Calculated properties

DFT-PBEsol run on BaMg2S3 (Immm), (010) surface, 7.7 Å film finished: surface energy = 0.5 J/m2
HSEsol run on Au2Al, (110) film, about 8 Å thick, with In for the outermost Al finished: density of states within about 0.2 eV of the Fermi level = 0.301 states/eV per atom
DFT-HSE06 run on Sc2BiSbTe6 (Pm, no. 6), sheet, 1 layer finished: calculated band gap = 1.6 eV
WC run on C14 Be2W (P63/mmc) finished: density of states within about 0.4 eV of the Fermi level = 0.246 states/eV per atom
DFT-HSE06 run on Sr2ScO3F(100) surface (P4/nmm, no. 129), 4.0 Å film finished: calculated smallest direct gap = 4.494 eV
HSEsol run on GdNiZn (P31m, no. 157), Ag substitutional on Ni (Ag(Ni)) (9-fold site), 1 in 9 finished: density of states within about 0.4 eV of the Fermi level = 0.530 states/eV per atom, spin polarisation near the Fermi level = 7.54 %, net spin moment of the cell = 66.67 μB, largest spin moment on one atom = 7.170 μB
DFT-HSE06 run on YPd6Al (P4/mmm), neutral Y vacancy, 32-atom cell finished: density of states within about 0.4 eV of the Fermi level = 0.515 states/eV per atom
DFT (LDA) run on GaO (Immm, no. 71) (remark: doubtful: it includes the strain energy of another functional's geometry) finished: formation energy = -1.8 eV/atom